crystal, method, remark, jump rate per path along the easiest diffusion direction at 25 °C [s⁻¹], jump rate per path along the easiest diffusion direction at 100 °C [s⁻¹], jump rate per path along the easiest diffusion direction at 250 °C [s⁻¹], jump rate per path along the easiest diffusion direction at 400 °C [s⁻¹]
single W atom adsorbed on Cu(110), transition-state theory on RPBE with r2SCAN+rVV10's prefactor, "the same calculation in r2SCAN+rVV10 missed its lab check on barriers; the adatom is metastable, as it's lower once it enters or rearranges the surface; functionals disagree on its spin; the prefactor is assumed, and may be tenfold off; only a scale, as the barrier is under 3 kT", 2.6e+11, 4.3e+11, 7.7e+11, 1.1e+12